First-principles data

* Ge(110) surface with all other sites capped by H, band of the Si-H stretch of SiH2 bonded to Ge and Si (2 modes per cell) at the reacting site after the step Si2H6(g) → Si2H5* + H* (at two bonded surface atoms (bare Ge and bare Ge)), 1.4 nm² cell: DFT (PBEsol) (remark: the product may have lower forms) mean internuclear distance r of the bonds taking part in the stretch 1.506 Å
* clean alpha-Al2O3 (0001), ordered monolayer of the phosphonic acid C11H23O3P (R-PO(OH)2 → RPO3H* + H*, R = undec-10-enyl, H* on a surface anion), 2.56 molecules per nm², 1 per cell: rev-vdW-DF2 (remark: this kind of calculation missed its lab check; such tilts were far too large; protons moved, so the layer isn't quite the equation's product; includes a rearrangement of the surface) chain tilt angle from the surface normal 64 deg
* OH-terminated amorphous SiO2 (4.1 OH nm⁻²), reaction C4H11O3Si* + H* → Si(nBu)(OH)3 at a full inhibitor layer of butyltrihydroxysilane (bound by Si(nBu)(OH)3 + H* → SiC4H11O2* + H2O; 2.8 per nm²), 1.45 nm² cell: r2SCAN+rVV10 (remark: one patch of a glass that a learned potential made; the slab has a lower form) O-Si distance of the bond formed in the reaction, in the product geometry 1.65 Å
* amorphous In-Ga-Zn-O (In:Ga:Zn = 2:2:1), Ga atom (bonded to 4 O; 3.73 Å from the defect) at interstitial H (charge +1; as a hydroxyl; nearest metals Ga at 2.4 Å, In at 2.5 Å, Ga at 2.5 Å, Zn at 2.6 Å and Ga at 2.9 Å): DFT (r2SCAN) (remark: not checked against measurements; a learned potential made the glass; without the cell's charged background, about 0.2 eV higher per unit of positive charge; with the core hole its sign may differ) ΔEB(Ga 1s, initial state) with respect to the pristine-film Ga average 0.86 eV, initial-state ΔBE(Ga 1s) vs. the same atom without the defect 0.49 eV